{"formula": "half-monolayer O on Mo(110), (2×1) structure with O in threefold-coordinated hollow sites", "case": "one impact of a neutral 50 eV Ar atom, impinging along the normal, aimed 0.1 Å from the highest Mo, with the line 1.77 Å from an O atom 1.1 Å over the top and 1.78 Å from an O atom 1.1 Å over the top, surface at 0 K", "xc": "r²SCAN molecular dynamics", "remark": "one trajectory, not a mean", "Ar projectile depth at deepest penetration (from the topmost host atom, positive downward) [Å]": -1.23, "distance of closest approach between the projectile and any Mo atom [Å]": 1.37, "distance of closest approach between the projectile and any O atom [Å]": 1.95, "maximum Mo recoil energy in the slab [eV]": 29.49, "maximum O recoil energy in the slab [eV]": 2.13}
{"formula": "initially clean W(110) carrying 14.2 F per square nanometre", "case": "one impact of a neutral 25 eV Ar atom, incident along the normal, on a line that passes 1.68 Å from F 1.6 Å above the top and 1.37 Å from F 1.3 Å above the top, slab at 0 K", "xc": "r²SCAN molecular dynamics", "remark": "one trajectory, not a mean", "Ar projectile depth at deepest penetration (from the topmost host atom, positive downward) [Å]": -0.92, "distance of closest approach between the projectile and any F atom [Å]": 1.78, "distance of closest approach between the projectile and any W atom [Å]": 1.98, "maximum W recoil energy in the slab [eV]": 2.17, "maximum F recoil energy in the slab [eV]": 5.22}
{"formula": "fluorinated monoclinic HfO2(-111), with 18.3 F per nm², after adding 6.1 HF per nm²", "case": "one impact of a neutral 50 eV Ar atom, normal incidence, impact line 1.12 Å from a H atom 2.2 Å below the top and 0.58 Å from an O atom 2.9 Å below the top, slab at 0 K", "xc": "r²SCAN molecular dynamics", "remark": "one trajectory, not a mean", "Ar projectile depth at deepest penetration (from the topmost host atom, positive downward) [Å]": 3.55, "distance of closest approach between the projectile and any F atom [Å]": 1.82, "distance of closest approach between the projectile and any H atom [Å]": 1.53, "distance of closest approach between the projectile and any Hf atom [Å]": 1.75, "distance of closest approach between the projectile and any O atom [Å]": 1.49}
{"formula": "mixed H/Br-terminated Si(111) obtained by exchanging 5.2 H per nm² for Br on the fully H-capped top Si atoms", "case": "one impact of a neutral 25 eV Ar atom, incident along the surface normal, on a trajectory passing 0.73 Å from the Br atom 2.2 Å above the top and 0.72 Å from the Si atom at the top, substrate at 0 K", "xc": "r²SCAN molecular dynamics", "remark": "one trajectory, not a mean", "Ar projectile depth at deepest penetration (from the topmost host atom, positive downward) [Å]": -3.29, "distance of closest approach between the projectile and any Br atom [Å]": 1.64, "maximum Si recoil energy in the slab [eV]": 4.23, "maximum H recoil energy in the slab [eV]": 0.04, "maximum Br recoil energy in the slab [eV]": 11.49}